| formula | symmetry | method | plasma frequency [eV] | RMS Fermi velocity [×10⁵ m/s] | product of resistivity and mean free path [×10⁻¹⁶ Ω m²] | lowest Drude plasma frequency [eV] | maximum plasma frequency [eV] | ρλ along the most favorable axis [×10⁻¹⁶ Ω m²] |
|---|---|---|---|---|---|---|---|---|
| Y3ZnC | Pnma | r²SCAN | 1.85 | 1.97 | 31.0 | 1.30 | 2.26 | 20.3 |
| Y2Cu5Ga5 | Pmmm | r²SCAN | 4.69 | 5.90 | 14.0 | 4.46 | 5.06 | 12.8 |
| rhombohedral Ag2Ga2Sc | R-3m, No. 166 | r²SCAN | 4.93 | 7.32 | 15.9 | 4.22 | 6.11 | 10.4 |
| monoclinic C3S3Ta4V2 | C2/c, No. 15 | r²SCAN | 2.48 | 2.82 | 24.7 | 1.52 | 2.85 | 18.8 |
| tetragonal Ag8Ga4La | I4/mmm, No. 139 | r²SCAN | 4.94 | 7.18 | 15.5 | 4.46 | 5.79 | 12.2 |
| tetragonal MgPt2Ti2 | P4/mbm, No. 127 | r²SCAN | 3.36 | 4.05 | 19.1 | 2.27 | 4.84 | 9.92 |
| rhombohedral CTa2Te2 | R-3m, No. 166 | r²SCAN+rVV10 | 2.54 | 4.79 | 40.5 | 0.75 | 3.06 | 27.9 |
| orthorhombic Rh6ScY5 | Cmmm, No. 65 | r²SCAN | 4.43 | 5.83 | 15.8 | 4.21 | 4.56 | 15.1 |
| SrCaCuS3 | Cmcm | r²SCAN | 1.12 | 1.77 | 72.9 | 0.32 | 1.72 | 32.4 |
| monoclinic AgBa2Pd6Sb | C2/m, No. 12 | r²SCAN | 2.55 | 3.99 | 32.0 | 1.88 | 2.88 | 26.7 |
| rhombohedral AgBa3O6Pd | R-3c, No. 167 | r²SCAN | 1.06 | 1.37 | 68.7 | 0.45 | 1.72 | 28.5 |
| trigonal F9K3LiZn2 | P-3m1, No. 164 | r²SCAN | 0.93 | 1.55 | 92.9 | 0.57 | 1.06 | 72.1 |
| tetragonal SnTa2Ti | P4/mmm, No. 123 | r²SCAN | 3.77 | 3.68 | 14.2 | 3.60 | 3.85 | 13.9 |
| hexagonal C2GaHf4Se | P-6m2, No. 187 | r²SCAN | 3.39 | 6.35 | 27.5 | 2.22 | 3.85 | 21.9 |
| rhombohedral LaMn4Se8 | R-3m, No. 166 | r²SCAN+rVV10 | 2.14 | 2.83 | 33.5 | 1.59 | 2.37 | 28.3 |
| orthorhombic Al5CaPt3 | Cmcm, No. 63 | r²SCAN | 4.42 | 6.14 | 17.0 | 2.68 | 5.56 | 11.7 |